DFT results

Compound; Space group; Functional; Remark; Heat of formation [eV per atom]; experimental value
SmRh₂InBi intermetallic; I4mm, no. 107; PET-OMat-S (machine-learned potential); -; -0.4; -
Ni₃Fe intermetallic; P6̄m2, no. 187; MACE-MPA-0 (machine-learned potential); -; 0.0; -
FeAu2Ni; P4/mmm; LAK; "not the ground state; doubtful: it includes the strain energy of another functional's geometry"; 0.2; -
TiW₂Ge₃Si₃; Cm, no. 8; PBEsol; -; -0.3; -
ZrTiWN3; P3m1; PBE; -; -1.1; -
Cu₂SbBr; P3m1, no. 156; PBE+D3(BJ); -; 0.0; -
LiInSeTe; P3m1, no. 156; MACE-MPA-0 (machine-learned potential); -; -0.7; -
iron diselenide; Pa3̄, no. 205; revTPSS; doubtful: it includes the strain energy of another functional's geometry; -0.4; FeSe2 (phase not stated): formation enthalpy -108.7 kJ/mol (298.15 K, derived from measured decomposition enthalpy at 857 K, decomposition calorimetry)